ordered Sc₀.₅Al₀.₅N (#10), neutral v_{N} center (site 3 of 4), relative to the pure elements, supercell of 24 atoms by PBEsol -> formation enthalpy 3.61 eV
Ga₇P₄AsSb₂ (#8), neutral Liᵢ center, relative to the pure elements, supercell of 28 atoms by HSE06 (remark: doubtful: it includes the strain energy of another functional's geometry) -> formation enthalpy 0.78 eV
Sn₄S₃Se₄Te (#160), neutral Seᵢ center, relative to the pure elements, supercell of 24 atoms by PBEsol+D3(BJ) (remark: doubtful: it includes the strain energy of another functional's geometry) -> formation enthalpy 0.38 eV
NaSrCuF6 (P312), neutral F vacancy, 27-atom cell, from the pure elements by SevenNet-l3i5 (machine-learned potential) -> formation enthalpy 1.80 eV
In₇As₅Sb₂ (#8), neutral v_{Sb} center (site 1 of 2), relative to the pure elements, supercell of 42 atoms by SevenNet-0 (machine-learned potential) -> formation enthalpy 1.01 eV
Y₃PtAuAgIn₃ (#143), neutral Inᵢ center, relative to the pure elements, supercell of 27 atoms by PET-OMAD-S (machine-learned potential) -> formation enthalpy 2.38 eV
SrAuZnSi₂ (#119), neutral v_{Sr} center, relative to the pure elements, supercell of 25 atoms by LDA (remark: doubtful: it includes the strain energy of another functional's geometry) -> formation enthalpy 4.37 eV
Cd5ZnS5Te (P3m1), neutral Cd vacancy (site 5 of 5), 36-atom cell, from the pure elements by r2SCAN+D4 -> formation enthalpy 1.77 eV
HfAuAg (#107), neutral v_{Hf} center, relative to the pure elements, supercell of 27 atoms by BEEF-vdW -> formation enthalpy 0.70 eV
SrAc2S2H4 (I4/mmm), neutral Sr-on-Ac antisite, 45-atom cell, from the pure elements by r²SCAN (remark: doubtful) -> formation enthalpy 2.55 eV
Au₈Cu₃ (#12), neutral v_{Au} center (site 4 of 4), in the copper-rich limit, using a cell of 33 atoms by SevenNet-0 (machine-learned potential) -> formation enthalpy 0.30 eV
PbCd₅S₃Se₃ (#8), neutral Liᵢ center, relative to the pure elements, supercell of 36 atoms by PBEsol (remark: doubtful: it includes the strain energy of another functional's geometry) -> formation enthalpy -0.63 eV
V₂Co₂Au (#127), neutral Co_{V} center, relative to the pure elements, supercell of 30 atoms by r²SCAN (remark: doubtful: the cells may be in different spin or electronic states, so their differences needn't come from the stated change) -> formation enthalpy 0.44 eV
Al₃NP₂ (#156), neutral v_{Al} center (site 6 of 6), relative to the pure elements, supercell of 48 atoms by PET-OMat-S (machine-learned potential) -> formation enthalpy 5.11 eV
MgPd2Ga (Fm-3m), neutral Pd-on-Mg antisite, 32-atom cell, from the pure elements by r²SCAN -> formation enthalpy 0.82 eV
Ba₂Au₃Si (#25), neutral v_{Ba} center (next to 8 Au and 4 Si), relative to the pure elements, supercell of 24 atoms by PET-OMAD-S (machine-learned potential) -> formation enthalpy 3.16 eV